mBEEF predicts that PdPtCuAl [Fmmm] has a ΔHf of -0.78 eV per atom.
rVV10 predicts that a 2D slab of monoclinic Pt1 Se8 Sn2 Ta1 [Pm] (2 layers) has a workfunction of 5.44 eV.
GGA-PBEsol predicts that C substituting for O (6-fold site) in BaZrO3 [I4/mcm] (4.17% C) has a cell spin magnetic moment of 2.001 μ_B and a maximum local spin moment of 0.672 μ_B.
GGA-PBEsol predicts that a (0001) film of V4Mo (about 9 Å thick ({111} on the underlying cubic axes), with Ti for the outermost V) has a density of states within about 0.2 eV of the Fermi energy of 1.440 states/eV per atom, a spin polarisation in the vicinity of the Fermi level of 7.25 % and a maximum local spin moment of 0.557 μ_B.
optB88-vdW predicts that antimony replacing silicon in A15 Nb3Si [Pm-3n] (1 in 8) (remark: doubtful: it includes the strain energy of another functional's geometry) has a substitution energy E_sub of 0.61 eV.
r2SCAN meta-GGA predicts that the (010) surface of Y6GaTe5 [C2/m] (12.8 Å film) has a workfunction of 2.89 eV.
r²SCAN+rVV10 gives orthorhombic Fe2 Hf1 O6 Pb1 [Pmn21] (remark: not the ground state) a cell volume per atom of 11.5 Å^3/atom.
GGA-PBEsol gives tetragonal Fe1 Pt8 [I4/mmm] a polycrystalline shear wave velocity of 2.180 km s⁻¹ and a Debye temperature derived from elastic moduli of 297.5 K.
optB88-vdW predicts that tetragonal Ba1 Sr2 Zn1 [P4/mmm] has a density of states within about 0.2 eV of the Fermi energy of 0.902 states/eV per atom and an average Fermi velocity of 3.580 10⁵ m/s.
MACE-MPA-0 (machine-learned potential) predicts that gallium replacing zinc in rhombohedral In1 P1 S1 Zn1 [R3m] (1 in 7) has a substitution energy E_sub of 0.50 eV.
HSEsol predicts that tetragonal Ca5 Mg4 Y1(1 1 0) [P4/mmm] (5.5 Å film) has a calculated bandgap of 0.00 eV.
MACE-MPA-0 (machine-learned potential) predicts that trigonal Al2 Cu2 Pt1(11-20) [P3m1] (8.1 Å film) has a specific surface energy of 1.19 J m⁻².
GGA-PBEsol gives a neutral tantalum vacancy defect (site 1 of 3) in triclinic Nb1 O10 Ta3 [P1] (28-atom cell) a cell spin magnetic moment of 1 μ_B and a maximum local spin moment of 0.286 μ_B.
r2SCAN meta-GGA gives molybdenum replacing lead in rock-salt PbTe [Fm-3m] (1 in 16) a cell spin magnetic moment of 4 μ_B and a maximum local spin moment of 3.164 μ_B.
HSE06 hybrid DFT predicts that monoclinic B2 Ba2 Ca1 Se6 [C2/m] has a density of 4.401 g/cc, a mean nearest-neighbour distance of 2.293 Å, an a of 12.03 Å, a unit cell dimension b of 6.884 Å, a cell parameter along the c axis of 8.415 Å and a β (conventional cell) of 118.7 degrees.
r2SCAN meta-GGA predicts that orthorhombic Cu1 Ge1 N1 O1(0 1 0) [Pmc21] (13.5 Å film) has a mean nearest-neighbour distance of 1.826 Å, a film thickness (nucleus to nucleus) of 10.58 Å and a shortest interatomic contact of 1.766 Å.
r2SCAN meta-GGA predicts that rhombohedral Al4 Ni1 Pt2 [R-3m] has an a of 4.193 Å, a cell parameter along the c axis of 20.37 Å, a density of 8.941 g/cc, a mean nearest-neighbour distance of 2.538 Å and a shortest interatomic contact of 2.526 Å.
r2SCAN meta-GGA gives Hf4Zn2In5 [P2/m] a cell volume per atom of 20.4 Å^3/atom.
r2SCAN meta-GGA predicts that a neutral B interstitial in LaFeSi2 [P21/m] (32-atom cell) has a max. displacement of host atoms of 0.221 Å.
WC predicts that a neutral titanium vacancy defect in monoclinic Nb1 Si4 Ti1 [C2/m] (36-atom cell) has a density of states within about 0.4 eV of the Fermi energy of 0.335 states/eV per atom.
PET-OMat-S (machine-learned potential) gives hexagonal Al1 Ir1 Lu1(10-10) [P-62m] (6.0 Å film) a specific surface energy of 1.44 J m⁻².
rVV10 predicts that a 2D slab of rhombohedral Ge1 P1 [R3m] (1 layer) has a ΔHf of 0.06 eV per atom.
optPBE-vdW predicts that neutral antisite tin on the gold sublattice (site 2 of 3) in orthorhombic Au5 Sn1 Y6 [Cmmm] (36-atom cell) has a density of states within about 0.4 eV of the Fermi energy of 0.790 states/eV per atom.
mBEEF predicts that chlorine replacing boron in AlB2-type ScB2 (1 in 16) (remark: doubtful: it includes the strain energy of another functional's geometry) has a substitution energy E_sub of 3.19 eV.
r2SCAN meta-GGA gives tetragonal Mn1 Ta1 Ti1(1 1 0) [I4mm] (10.7 Å film) a specific surface energy of 2.53 J m⁻².
r2SCAN meta-GGA gives tetragonal Pb4 Sn1 Te5(1 0 0) [I4/mmm] (9.1 Å film) a calculated smallest valence-to-conduction band gap at the same k-point of 0.926 eV. Measurements on Pb0.8Sn0.2Te (alloy, Fm-3m) find a band gap of 0.21 eV (300 K, p-type, electrolyte contact, near-surface region, capacitance-voltage extrapolation).
r²SCAN+rVV10 predicts that carbon replacing nitrogen (site 5 of 8) in trigonal Cr1 Mo5 N8 W2 [P3m1] (12.5% C) has a density of states within about 0.4 eV of the Fermi energy of 0.421 states/eV per atom.
SevenNet-0 (machine-learned potential) gives orthorhombic Al3 Au4 In1 Ti4 [Imm2] a polycrystalline shear wave velocity of 1.726 km s⁻¹ and a Debye temperature derived from elastic moduli of 226.6 K.
GGA-PBEsol predicts that carbon replacing oxygen in infinite-layer LaNiO2 (1 in 16) has a density of states within about 0.4 eV of the Fermi energy of 0.339 states/eV per atom, a spin polarisation in the vicinity of the Fermi level of -7.36 %, a cell spin magnetic moment of 1.605 μ_B and a maximum local spin moment of 0.718 μ_B.
SOGGA predicts that the (10-10) surface of Sc3Pt2Sn3 [P-62m] (6.4 Å film) has a density of states within about 0.2 eV of the Fermi energy of 0.616 states/eV per atom.
HSE06 hybrid DFT predicts that the neutral helium interstitial in monoclinic Lu2 O7 Si2 [P21/c] (44-atom cell, from the pure elements) has an E_form of 0.82 eV.
HSE06 hybrid DFT gives tetragonal Bi2 O1 Sr4(1 0 0) [I4mm] (9.9 Å film) a calculated smallest valence-to-conduction band gap at the same k-point of 0.570 eV.